First-principles data

PBEsol+DMFT gives AlAuTi (P63/mmc, #194) a largest persistent d-electron local moment in the paramagnet of 0.436 Bohr magnetons, a max. d-shell μ_inst of 1.712 Bohr magnetons and a quasi-particle mass in units of the bare band mass of 1.350.

PBEsol+DMFT predicts that NiAs-type NbS (-1.5% strain applied along the [11-20] axis) has a largest persistent d-electron local moment in the paramagnet of 0.131 Bohr magnetons, a max. d-shell μ_inst of 1.693 Bohr magnetons and a quasi-particle mass in units of the bare band mass of 1.123.

PBEsol+DMFT predicts that C6H6Cl6FeO9Ru2 (P-1, #2) (under 1.5 GPa) has a largest persistent d-electron local moment in the paramagnet of 3.861 Bohr magnetons and a max. d-shell μ_inst of 3.879 Bohr magnetons.

PBEsol+DMFT predicts that C10H10Br2N2Pd (C2/m, #12) has a largest persistent d-electron local moment in the paramagnet of 0.000 Bohr magnetons and a max. d-shell μ_inst of 0.819 Bohr magnetons.

PBEsol+DMFT predicts that Ni2Si3W (Pmc21, #26) ((100) biaxial strain, ε = +1.5%) has a largest persistent d-electron local moment in the paramagnet of 0.017 Bohr magnetons, a max. d-shell μ_inst of 0.983 Bohr magnetons and a quasi-particle mass in units of the bare band mass of 1.082.

PBEsol+DMFT gives AgMnPd4 (P-1, #2) a largest persistent d-electron local moment in the paramagnet of 4.080 Bohr magnetons and a max. d-shell μ_inst of 4.157 Bohr magnetons.

PBEsol+DMFT predicts that As2Hf6Ni (P-62m, #189) (constrained to the Ti6NiAs2 lattice) has a largest persistent d-electron local moment in the paramagnet of 0.030 Bohr magnetons, a max. d-shell μ_inst of 1.071 Bohr magnetons and a quasi-particle mass in units of the bare band mass of 1.014.

PBEsol+DMFT predicts that Ir2PtMn (Pmmm) has a largest persistent d-electron local moment in the paramagnet of 2.297 Bohr magnetons and a max. d-shell μ_inst of 2.889 Bohr magnetons.

PBEsol+DMFT predicts that AgNb3 (Pm-3n, #223) has a largest persistent d-electron local moment in the paramagnet of 0.208 Bohr magnetons, a max. d-shell μ_inst of 1.766 Bohr magnetons and a quasi-particle mass in units of the bare band mass of 1.182.

PBEsol+DMFT predicts that NiPtSn8 (C222, #21) has a largest persistent d-electron local moment in the paramagnet of 0.042 Bohr magnetons, a max. d-shell μ_inst of 0.967 Bohr magnetons and a quasi-particle mass in units of the bare band mass of 1.040.

PBEsol+DMFT gives CrBiTe2 (R-3m) a largest persistent d-electron local moment in the paramagnet of 3.140 Bohr magnetons and a max. d-shell μ_inst of 3.387 Bohr magnetons.

PBEsol+DMFT gives MoN6TaW4 (P-6m2, #187) a largest persistent d-electron local moment in the paramagnet of 0.140 Bohr magnetons, a max. d-shell μ_inst of 1.730 Bohr magnetons and a quasi-particle mass in units of the bare band mass of 1.034.

PBEsol+DMFT predicts that AuCl6CuK2 (I4/mmm, #139) ((001) biaxial strain, ε = +0.5%) has a largest persistent d-electron local moment in the paramagnet of 0.001 Bohr magnetons and a max. d-shell μ_inst of 0.248 Bohr magnetons.

PBEsol+DMFT predicts that Co9Ga2Zn (P4/mmm, #123) ((001) biaxial strain, ε = -4.5%) has a largest persistent d-electron local moment in the paramagnet of 0.786 Bohr magnetons, a max. d-shell μ_inst of 1.567 Bohr magnetons and a quasi-particle mass in units of the bare band mass of 2.249.

PBEsol+DMFT predicts that TiW (I41/amd, #141) has a largest persistent d-electron local moment in the paramagnet of 0.247 Bohr magnetons, a max. d-shell μ_inst of 1.632 Bohr magnetons and a quasi-particle mass in units of the bare band mass of 1.163.

PBEsol+DMFT predicts that FeIrN4 (P21212) has a largest persistent d-electron local moment in the paramagnet of 0.719 Bohr magnetons, a max. d-shell μ_inst of 1.743 Bohr magnetons and a quasi-particle mass in units of the bare band mass of 1.615.

PBEsol+DMFT gives Re2Co2Pd2GaAl (P-4m2) a largest persistent d-electron local moment in the paramagnet of 0.621 Bohr magnetons, a max. d-shell μ_inst of 1.546 Bohr magnetons and a quasi-particle mass in units of the bare band mass of 1.454.

PBEsol+DMFT predicts that S3SeSnV (Ima2, #46) has a largest persistent d-electron local moment in the paramagnet of 0.822 Bohr magnetons, a max. d-shell μ_inst of 1.914 Bohr magnetons and a quasi-particle mass in units of the bare band mass of 1.726.

PBEsol+DMFT gives NiP2RuTi2 (I-42d, #122) a largest persistent d-electron local moment in the paramagnet of 0.064 Bohr magnetons and a max. d-shell μ_inst of 1.564 Bohr magnetons.

PBEsol+DMFT gives Au2Cu2O3 (I41/amd, #141) (constrained to the Ag2Cu2O3 lattice) a largest persistent d-electron local moment in the paramagnet of 0.849 Bohr magnetons and a max. d-shell μ_inst of 0.946 Bohr magnetons.

PBEsol+DMFT predicts that MnAl2GeO6 (R3) (on the lattice of MnAl2SnO6) has a largest persistent d-electron local moment in the paramagnet of 4.854 Bohr magnetons and a max. d-shell μ_inst of 4.868 Bohr magnetons.

PBEsol+DMFT gives Hf3NbZn8 (P3m1, #156) a largest persistent d-electron local moment in the paramagnet of 0.418 Bohr magnetons, a max. d-shell μ_inst of 1.836 Bohr magnetons and a quasi-particle mass in units of the bare band mass of 1.068.

PBEsol+DMFT predicts that Ti3VSe3Te5 (P3m1) has a largest persistent d-electron local moment in the paramagnet of 0.810 Bohr magnetons, a max. d-shell μ_inst of 2.010 Bohr magnetons and a quasi-particle mass in units of the bare band mass of 1.602.

PBEsol+DMFT gives Ni3Sn (I4/mmm, #139) a largest persistent d-electron local moment in the paramagnet of 0.151 Bohr magnetons, a max. d-shell μ_inst of 0.986 Bohr magnetons and a quasi-particle mass in units of the bare band mass of 1.552.